Q: What does r2SCAN give for AlSe4V2 (Fd-3m)?
A: The net moment is 0.0 μB/atom.

Q: What does r2SCAN give for Nb5Sn (Cmmm)?
A: The unscreened plasma energy of free electrons is 3.85 eV, the least unscreened plasma energy over polarisations is 3.33 eV, the lowest plasmon is 20.21 eV, the plasmonic quality −ε1/ε2 at 633 nm is 0.14, the sunlight absorbed by an opaque piece is 38 % and the daylight through a 10 nm film is 21 %.